DFT-LDA run on Ba2SrCaS4 in Cmmm (remark: doubtful: it includes the strain energy of another functional's geometry) finished: relative energy vs. P2/m ordering = 46.08 meV atom⁻¹
HSE run on Ga1 N2 Ti3 in P63/mmc finished: volume per atom = 11.6 Å³ per atom
r²SCAN run on Ga2 Mg1 Rh2 Y1 in P-3m1 finished: C33 = 140.4 GPa, C44 = 57.73 GPa, Poisson's ratio (Hill) = 0.282, longitudinal sound velocity vl (polycrystalline) = 5.029 km s⁻¹, polycrystalline transverse sound velocity = 2.773 km s⁻¹, Debye temperature from elastic constants = 353.9 K
HSE run on InAl5SbAs5 in P3m1, at 1 GPa finished: calculated min. direct gap = 1.374 eV, median of the energy distribution of optical transitions = 5.082 eV
RPA@r²SCAN run on Ti2TaIr in Ama2 finished: enthalpy of formation = -0.53 eV/atom
revTPSS run on As1 Ca1 O6 P1 in P312, in the unit cell of CaSbAsO6 (remark: doubtful) finished: orientationally averaged effective hole mass (harmonic average) = 4.389 mₑ
r²SCAN run on La4 Sb1 Te3 in Cmmm finished: DOS within ~0.2 eV of EF = 0.554 states/eV per atom
r²SCAN run on ordered W0.25Mo0.75 in P2/m, uniaxially strained by +0.75% along [001] finished: volume per atom = 15.8 Å³ per atom